Computed values

With DFT (PBEsol), we obtain for monoclinic MgHgZn$_{2}$Se$_{2}$S$_{2}$ in Cm, monoclinic a Θ$_{D}$ (elastic) of 235.6 K.
With DFT (r2SCAN), we obtain for TaMoAuAl5 in Pmm2 a Θ$_{D}$ (elastic) of 454.6 K.